At the DD-PBE0 on HSE06 geometries level, the (Va_O–C_Al) defect complex in alpha-alumina (R-3c) (charge 0, spin 1/2, about C1 symmetry, nucleus: Al with 5 O at 1.85 to 2.00 Å and 1 C at 2.23 Å, 2.23 Å from the atom with the most spin) (remark: this charge is never the stable one; the sign means little, as η is near 1) shows a quadrupole coupling constant CQ(²⁷Al) of -4.14 MHz.
At the HSE06 hybrid DFT level, Ti_i in m-hafnium oxide (N↑ − N↓ equivalent to 1 μB at q = -1 and 0 μB at q = -2) shows a (−/2−) thermodynamic transition level above the valence band edge of 5.50 eV and a (−/2−) thermodynamic transition level below the conduction band edge of 0.22 eV.
According to DFT-LDA, a stack of MoSe2, MoSe2 and WSe2 (bottom to top) in AbA BcB AbA stacking (atomic planes listed from the bottom, A/B/C for anions, layers strained to share one in-plane unit cell) (remark: not checked against measurements) has an E_VBM − E_vac (top side) of -5.122 eV and a CBM vs. vacuum (top surface) of -4.153 eV.
At the scalar-relativistic r2SCAN level, an isolated pair of neutral Zn and I atoms (lowest electronic state found, positive if the I end is positive) shows a dipole moment function μ(R) at R = 1.3 Å of 1.34 D, a dipole moment function μ(R) at R = 1.4 Å of 1.17 D, a dipole moment function μ(R) at R = 1.5 Å of 0.98 D, a dipole moment function μ(R) at R = 1.6 Å of 0.79 D, a dipole moment function μ(R) at R = 1.8 Å of 0.34 D and a dipole moment function μ(R) at R = 2 Å of -0.26 D.
At the r2SCAN+rVV10 level, Fe_W in tungstenite (tungsten disulfide) (P6_3/mmc) shows a m_loc(Fe), q = 0, PAW-sphere projection of 2.12 μB, a m_loc(Fe), q = -1, PAW-sphere projection of 2.38 μB, a m_loc(Fe), q = -2, PAW-sphere projection of 2.69 μB and a m_loc(Fe), q = -3, PAW-sphere projection of 3.36 μB.
According to ωB97M-V without VV10//ωB97X-D3(BJ), gaseous SnH2Ph (name: dihydrido(phenyl)tin) has a μ of 0.87 D.
According to RPBE//rev-vdW-DF2, an adlayer of atomic N on Ni-terminated δ-Ni2Si(100) (axes b < a < c) (1.05 nm² cell) (remark: not checked against measurements; the surface itself rearranges) has a ΔEf per adsorbate at 5.7 nm^-2 vs. N2(g), mean of 0.77 eV.
According to r2SCAN on r2SCAN+rVV10 geometries, a C atom (bonded to 3 C; the higher in binding energy of 2 such) of gaseous 2,4-dimethyl-1,3-pentadiene (Hdmpd) (one molecule in free space) has a Bader effective charge of carbon in the ground state of -0.13 e and an atoms-in-molecules (AIM) charge on C with the core vacancy present and its charge counted of -1.19 e.
According to PBE0-D3(BJ), gaseous Cu(nacnac)(C2Me2) (C2Me2: 2-butyne, nacnac: N,N'-dimethyl-2,4-pentanediiminato) has a central-atom-to-ligand Cu-N distance of 1.928 angstrom, a central-atom-to-ligand Cu-C distance of 1.930 angstrom, an IAO partial charge of the central Cu atom of 0.94 e and a central-atom Cu charge from Bader charge analysis of 0.72 e.
At the transition-state theory on rev-vdW-DF2//r2SCAN+rVV10 level, (2,4-dimethylpentadienyl)(ethylcyclopentadienyl)ruthenium adsorbed on a full inhibitor layer of butylphosphonic acid (bound by BuPO3H2 → PC4H10O3* + ½ H2; 5.6 per nm²) on pristine (100) surface of TiN (supercell area 1.78 nm², p_gas = 10 Pa) (remark: not checked against measurements; its electronic state is in doubt; with estimated vibrations) shows a base-10 logarithm of the equilibrium fractional coverage of the intact adsorbate at 250 °C, without reactions of -12.0.
According to r2SCAN ΔSCF on r2SCAN+rVV10 geometries, a C atom (bonded to 2 C, and to 3 W of the surface; one of 2 alike) of intact adsorbed 3-hexyne on clean W(110) (adsorption density 0.88 nm⁻²) (remark: its lab check passed, but had no case like this) has a C 1s core-electron binding energy (CEBE) from EF on a scale anchored to one measured line of 284.04 eV.
According to PBE0-D3(BJ)//ωB97X-D3(BJ), the gas-phase dissociative electron attachment e⁻ + Hf(SiMe3)(OMe)3 → Hf(SiMe3)(OMe)2⁻ + OCH3 (remark: not checked against measurements) has an Eth (thermochemical, 0 K) of 4.95 eV.
According to r2SCAN meta-GGA, interstitial O in amorphous InGaZnO4 (mean over sites) (remark: a learned potential made the glass; not checked against measurements, and a related check on crystals missed; the RPA puts such levels lower in energy) has a (0/2−) thermodynamic transition level below the conduction band edge of 0.84 eV.
At the DLPNO-CCSD(T)/CBS//B3LYP-D4 plus ωB97M-V/SMD solvation level, the aqueous reaction H2O + H14Si9 (SMILES [SiH2]1[SiH]2[SiH2][SiH]3[SiH2][SiH]1[SiH2][SiH]3[SiH2]2) → H16OSi9 (SMILES O[SiH]1[SiH2][SiH]2[SiH2][SiH2][SiH2][SiH]([SiH2]1)[SiH2]2) (1 M undissociated species in pure water, implicit solvent only) (remark: checked against only a few measurements) shows a Gibbs free energy of reaction at 25 °C of -32.7 kJ mol⁻¹.
At the binary-encounter-Bethe (BEB) theory on Hartree-Fock orbitals with an ωB97M-V threshold level, gaseous Ga(NH2)2 (name: diamidogallium) (remark: not checked against measurements) shows a kiz (Maxwellian, Te = 2 eV) of 3.9e-16 m³/s, a kiz (Maxwellian, Te = 3 eV) of 2.5e-15 m³/s, a kiz (Maxwellian, Te = 5 eV) of 1.3e-14 m³/s and a kiz (Maxwellian, Te = 10 eV) of 6e-14 m³/s.
According to r2SCAN+rVV10, a shorted capacitor of polar (Pca21) Hf0.5Zr0.5O2 (001) between CoAl(110) electrodes (8 cation planes thick, ordered alloy, CsCl-type CoAl strained to fit the film, abrupt single-domain model, polarization counted from cubic fluorite, polarized from bottom to top, with one O moved from the film's outermost layer into the electrode at the top interface, one per 79 Å², neutral cell) (remark: not checked against measurements; the electrode is strained by up to 6.9%) has a relaxed vacancy–Zr nearest-neighbor distance of 1.86 angstrom, a relaxed vacancy–O nearest-neighbor distance of 1.82 angstrom, a relaxed vacancy–Hf nearest-neighbor distance of 2.30 angstrom, a relaxed vacancy–Al nearest-neighbor distance of 2.39 angstrom, a distance from the moved O to the nearest Co (after relaxation) of 1.93 Å and a distance from the moved O to the nearest Al (after relaxation) of 1.83 Å.
According to r2SCAN + Kubo-Greenwood on PBEsol geometries, chemical (antisite) disorder in MoSi2 (molybdenum disilicide) (I4/mmm) (degree of long-range order η = 0.50, 1 for perfect order, 0 for a random alloy, no lattice vibrations, isotropic average) (remark: not checked against measurements; the true value may be far higher, owing to localization; the host has few or slow carriers, so it may be off severalfold; run without spin, though such a defect may be magnetic; the lattice partly rebuilt itself on relaxing; a cell changed shape, which a film might not allow) has a residual (zero-temperature) resistivity of 309 μΩ cm.
At the LAK on r2SCAN geometries level, an O atom (bonded to 4 In at 2.12 to 2.57 Å) in amorphous In2O3 (defect-free, quenched sample 4) (remark: such values missed their lab check; a learned potential made the glass) shows a ¹⁷O quadrupolar coupling constant C_Q of 2.09 MHz.
At the r2SCAN+rVV10 level, a free-standing (110) film of 6 cation layers cut from tetragonal (P42/nmc) Hf0.5Zr0.5O2 (indexed on a 3.6 × 3.6 × 5.2 Å cell, Hf and Zr in alternate planes, with 2 × (O added as a peroxide) on each face per 26 Å² cell) (remark: not checked against measurements; it may have no barrier to the lower form; only metastable) shows a distance between cation planes 1 and 2, counting inward from the surface (average of top and bottom faces) of 2.425 angstrom, a distance between cation planes 2 and 3, counting inward from the surface (average of top and bottom faces) of 2.589 angstrom and a distance between cation planes 3 and 4, counting inward from the surface (average of top and bottom faces) of 2.523 angstrom.
At the r2SCAN+rVV10 level, Ni(acac)2 adsorbed on bare Cu(111) (coverage 0.67 per nm², intact) shows a surface deformation energy of 0.03 eV, an E(adsorbate in adsorbed geometry) − E(relaxed free adsorbate) of 0.15 eV, an adsorbate-surface interaction energy E_int at the adsorbed geometry of -2.06 eV and a non-local dispersion part of the adsorption energy of -1.10 eV.
At the harmonic transition-state theory on r2SCAN+rVV10//rev-vdW-DF2 level, CCHCHCCHO* + O* → CCHCHCCO* + OH* on Rh(211) (remark: the same calculation in rev-vdW-DF2 missed its lab check on barriers; the slab's lower magnetic state isn't used) shows a log10 of the site-normalized forward rate constant in s⁻¹ at unit coverages, 200 °C of -1.8, a log10 of the site-normalized forward rate constant in s⁻¹ at unit coverages, 300 °C of 0.9, a log10 of the site-normalized forward rate constant in s⁻¹ at unit coverages, 400 °C of 2.7 and a log10(k_rev/s⁻¹) at 300 °C, per site at unit coverages of -1.8.
According to RPBE on r2SCAN geometries, vacancy-assisted Na migration in TaSi2 (tantalum disilicide) (P6_222) (substituting for Si, as a complex with a vacant Si site) (remark: the same calculation in r2SCAN missed its lab check) has an extrinsic diffusion activation energy (fixed vacancy concentration) of 0.86 eV.
At the r2SCAN-D4//PBE0-D3(BJ) level, the gas-phase reaction TeH(iPr) → TeH + iPr (remark: spin-orbit coupling is treated only roughly) shows a BDE_298 of 181.4 kJ mol⁻¹.
According to rev-vdW-DF2 on r2SCAN+rVV10 geometries, the reaction Hf-N + H2O → Hf-OH + H-N of one molecule with one Hf-N bond in non-crystalline Hf2Si2O5N2 (site-averaged over 3 representative bonds) (remark: the same calculation in r2SCAN+rVV10 missed its lab check on reaction energies; a learned potential made the glass; the search is unsure in glasses with a metal; many such bonds gave no path; at some sites the attacked bond doesn't fully break) has a reaction energy relative to the gas-phase molecule and the pristine glass (negative = exothermic) of 0.41 eV.